We ran r²SCAN+rVV10 on NaAgPuBr6 in P-31c and found that its density of states effective mass for electrons is 6.3 m₀, its CB effective density of states at 300 K is 4e+20 per cm³, its ΔE to next CB (same spin) is 0.00 eV, its energy offset to the CBM of the other spin channel is 1.30 eV, its effective hole mass is 3.2 m₀ and its density-of-states mass md* for holes is 3.8 m₀. When PtLi₄SiO₆ in No. 5 is calculated with DFT-r2SCAN, the density of states effective mass for electrons is 11 m₀, the CB effective density of states at 300 K is 8.8e+20 per cm³, the energy separation between the two lowest conduction bands is 0.11 eV, the effective hole mass is 4.3 m₀, the density-of-states mass md* for holes is 4.1 m₀ and the effective density of states at the valence band edge at 300 K is 2.1e+20 per cm³. We ran r²SCAN+U on NaTl2Cr3F12 in C2/m and found that its density of states effective mass for electrons is 8.5 m₀, its CB effective density of states at 300 K is 6.3e+20 per cm³, its ΔE to next CB (same spin) is 0.16 eV, its effective hole mass is 22 m₀, its density-of-states mass md* for holes is 13 m₀ and its effective density of states at the valence band edge at 300 K is 1.1e+21 per cm³. We ran r²SCAN+rVV10 on NaGaTeS in I212121 and found that its density of states effective mass for electrons is 0.26 m₀, its CB effective density of states at 300 K is 3.3e+18 per cm³, its energy separation between the two lowest conduction bands is 0.66 eV, its effective hole mass is 0.62 m₀, its density-of-states mass md* for holes is 0.64 m₀ and its effective density of states at the valence band edge at 300 K is 1.3e+19 per cm³.